Relaxed structures from a DFT study of one N2 molecule on free-standing pristine monolayer InSe

They can include metastable forms, forms that only their symmetry keeps from distorting, and reference structures, such as a clean host or a free molecule. Many lattices were held, and may come from another functional. Learned potentials proposed many of the starting structures, and made any amorphous part.

A sheet (32 In, 2 N and 32 Se atoms), relaxed in r2SCAN+rVV10:
66
Lattice="16.0413 0 0 -8.0206 13.8922 0 0 0 19" pbc="T T F"
Se 1.992 1.151 5.145
Se 6.002 1.151 5.145
Se 10.012 1.151 5.143
Se 14.023 1.151 5.145
Se -0.013 4.624 5.146
Se 3.997 4.623 5.146
Se 8.007 4.624 5.145
Se 12.017 4.625 5.144
Se -2.018 8.097 5.145
Se 1.992 8.097 5.144
Se 6.001 8.096 5.142
Se 10.013 8.096 5.143
Se -4.023 11.57 5.144
Se -0.013 11.57 5.144
Se 3.998 11.57 5.144
Se 8.007 11.571 5.144
In -0.013 2.308 6.437
In 3.997 2.308 6.438
In 8.008 2.308 6.436
In 12.017 2.309 6.435
In -2.019 5.781 6.436
In 1.992 5.782 6.437
In 6.002 5.782 6.436
In 10.012 5.782 6.436
In -4.024 9.254 6.436
In -0.013 9.254 6.436
In 3.997 9.254 6.435
In 8.007 9.254 6.433
In -6.029 12.727 6.435
In -2.018 12.727 6.436
In 1.992 12.728 6.435
In 6.002 12.728 6.437
In -0.01 2.311 9.219
In 3.998 2.31 9.22
In 8.01 2.311 9.218
In 12.02 2.311 9.216
In -2.015 5.784 9.218
In 1.996 5.785 9.218
In 6.006 5.785 9.218
In 10.016 5.784 9.218
In -4.02 9.257 9.217
In -0.01 9.258 9.217
In 4 9.257 9.216
In 8.011 9.256 9.213
In -6.025 12.731 9.216
In -2.015 12.73 9.217
In 1.995 12.731 9.216
In 6.006 12.73 9.218
Se 1.994 1.152 10.512
Se 6.005 1.153 10.509
Se 10.016 1.153 10.509
Se 14.025 1.154 10.509
Se -0.01 4.627 10.51
Se 4.001 4.627 10.51
Se 8.011 4.627 10.509
Se 12.021 4.626 10.509
Se -2.015 8.1 10.509
Se 1.995 8.1 10.509
Se 6.006 8.101 10.508
Se 10.015 8.1 10.508
Se -4.02 11.573 10.509
Se -0.01 11.573 10.509
Se 4 11.572 10.508
Se 8.012 11.57 10.506
N 6.619 13.003 13.701
N 5.655 12.499 13.858

A sheet (32 In, 2 N and 32 Se atoms), relaxed in r2SCAN+rVV10:
66
Lattice="16.0413 0 0 -8.0206 13.8922 0 0 0 19" pbc="T T F"
Se 2.01 1.153 4.816
Se 6.022 1.155 4.815
Se 10.032 1.158 4.815
Se 14.041 1.158 4.813
Se 0.004 4.63 4.812
Se 4.016 4.629 4.808
Se 8.027 4.63 4.812
Se 12.036 4.629 4.814
Se -2.002 8.103 4.814
Se 2.009 8.104 4.81
Se 6.019 8.103 4.807
Se 10.032 8.103 4.808
Se -4.009 11.579 4.818
Se 0.003 11.577 4.814
Se 4.013 11.577 4.81
Se 8.028 11.579 4.815
In 0.005 2.315 6.104
In 4.015 2.316 6.102
In 8.026 2.315 6.105
In 12.037 2.315 6.107
In -2.001 5.787 6.105
In 2.011 5.788 6.1
In 6.02 5.788 6.099
In 10.031 5.789 6.103
In -4.008 9.261 6.104
In 0.004 9.26 6.103
In 4.015 9.261 6.1
In 8.025 9.26 6.098
In -6.011 12.735 6.118
In -2.002 12.733 6.109
In 2.009 12.735 6.104
In 6.018 12.734 6.102
In 0.007 2.316 8.885
In 4.015 2.317 8.883
In 8.027 2.316 8.886
In 12.038 2.316 8.888
In -1.999 5.79 8.886
In 2.011 5.789 8.881
In 6.021 5.789 8.881
In 10.032 5.79 8.885
In -4.006 9.262 8.886
In 0.005 9.262 8.884
In 4.016 9.262 8.881
In 8.024 9.261 8.878
In -6.013 12.736 8.901
In -2.002 12.735 8.89
In 2.009 12.735 8.885
In 6.018 12.733 8.882
Se 2.012 1.164 10.181
Se 6.02 1.16 10.178
Se 10.031 1.157 10.178
Se 14.043 1.156 10.177
Se 0.007 4.632 10.175
Se 4.016 4.632 10.174
Se 8.026 4.633 10.175
Se 12.036 4.632 10.178
Se -2 8.105 10.178
Se 2.011 8.104 10.174
Se 6.021 8.103 10.172
Se 10.028 8.106 10.176
Se -4.005 11.575 10.185
Se 0.005 11.577 10.179
Se 4.014 11.576 10.176
Se 8.018 11.571 10.176
N -6.033 12.702 13.228
N -5.545 12.507 14.193

A sheet (32 In, 2 N and 32 Se atoms), relaxed in r2SCAN+rVV10:
66
Lattice="16.0413 0 0 -8.0206 13.8922 0 0 0 19" pbc="T T F"
Se 2.002 1.305 6.625
Se -1.885 8.04 6.658
Se 5.891 8.04 6.658
Se 6 1.178 6.813
Se 10.023 1.164 6.834
Se 14.046 1.178 6.814
Se 0.001 4.635 6.828
Se 4.005 4.635 6.827
Se 8.01 4.645 6.826
Se 12.038 4.645 6.826
Se 2.003 8.114 6.832
Se 10.024 8.108 6.822
Se 0.004 11.573 6.801
Se 4.003 11.574 6.801
Se -4.029 11.572 6.99
Se 8.036 11.572 6.991
In 0.032 2.314 8.097
In 3.972 2.315 8.096
In 8.007 2.327 8.11
In 12.039 2.327 8.111
In -1.991 5.808 8.102
In 2.003 5.796 8.113
In 5.997 5.807 8.101
In 10.024 5.801 8.11
In -3.823 9.115 8.058
In 7.83 9.114 8.058
In -0.013 9.261 8.097
In 4.019 9.261 8.097
In 2.003 12.727 8.105
In -1.965 12.764 8.119
In 5.971 12.764 8.12
In -6.017 13.014 8.101
N 10.024 9.641 9.498
N -6.015 10.759 9.498
In 0.033 2.315 10.903
In 3.973 2.315 10.903
In 8.007 2.328 10.889
In 12.04 2.327 10.889
In -1.991 5.808 10.897
In 2.004 5.796 10.886
In 5.997 5.808 10.896
In 10.024 5.802 10.888
In -3.822 9.116 10.941
In 7.83 9.116 10.941
In -0.012 9.261 10.896
In 4.02 9.262 10.895
In 2.003 12.728 10.889
In -1.964 12.765 10.88
In 5.971 12.764 10.881
In -6.017 13.014 10.901
Se -4.028 11.572 12.01
Se 8.036 11.572 12.01
Se 6.001 1.179 12.186
Se 10.023 1.164 12.164
Se 14.047 1.179 12.187
Se 0.001 4.636 12.172
Se 4.006 4.636 12.172
Se 8.01 4.647 12.171
Se 12.038 4.646 12.172
Se 2.004 8.116 12.163
Se 10.025 8.109 12.176
Se 0.005 11.572 12.194
Se 4.001 11.573 12.194
Se -1.882 8.041 12.338
Se 5.889 8.041 12.337
Se 2.003 1.306 12.375

A sheet (32 In, 2 N and 32 Se atoms), relaxed in r2SCAN+rVV10:
66
Lattice="16.0413 0 0 -8.0206 13.8922 0 0 0 19" pbc="T T F"
N -6.057 11.952 4.904
N -6.023 12.568 5.813
Se 2.004 1.169 8.724
Se 6.012 1.16 8.728
Se 10.025 1.159 8.729
Se 14.037 1.16 8.729
Se -0.002 4.633 8.731
Se 4.009 4.633 8.73
Se 8.019 4.633 8.728
Se 12.031 4.632 8.73
Se -2.006 8.104 8.729
Se 2.004 8.105 8.73
Se 6.014 8.104 8.728
Se 10.025 8.106 8.727
Se -4.005 11.574 8.725
Se 0 11.578 8.728
Se 4.009 11.578 8.728
Se 8.013 11.574 8.726
In 0 2.318 10.023
In 4.008 2.319 10.022
In 8.019 2.317 10.019
In 12.031 2.316 10.021
In -2.006 5.79 10.024
In 2.004 5.79 10.023
In 6.014 5.79 10.021
In 10.025 5.79 10.019
In -4.01 9.261 10.021
In -0.001 9.263 10.02
In 4.01 9.263 10.02
In 8.019 9.261 10.02
In -6.016 12.739 9.999
In -2.004 12.737 10.019
In 2.004 12.736 10.02
In 6.012 12.737 10.02
In -0.001 2.318 12.803
In 4.01 2.318 12.802
In 8.02 2.317 12.8
In 12.031 2.317 12.802
In -2.006 5.791 12.805
In 2.004 5.79 12.804
In 6.014 5.791 12.802
In 10.025 5.79 12.8
In -4.012 9.263 12.801
In -0.001 9.264 12.801
In 4.01 9.263 12.801
In 8.021 9.262 12.801
In -6.016 12.737 12.783
In -2.006 12.737 12.8
In 2.005 12.736 12.801
In 6.015 12.737 12.801
Se 2.005 1.155 14.088
Se 6.015 1.16 14.093
Se 10.024 1.159 14.092
Se 14.035 1.159 14.094
Se -0.001 4.633 14.096
Se 4.01 4.633 14.094
Se 8.02 4.632 14.091
Se 12.029 4.632 14.093
Se -2.006 8.107 14.094
Se 2.004 8.107 14.092
Se 6.015 8.106 14.093
Se 10.025 8.105 14.093
Se -4.015 11.581 14.085
Se -0.001 11.579 14.092
Se 4.01 11.578 14.092
Se 8.024 11.581 14.085
